First-principles data

Pd5Al6 (Immm) / phonons alone in r2SCAN, at 300 K / electron MFP at 300 K from r²SCAN 11.8 nm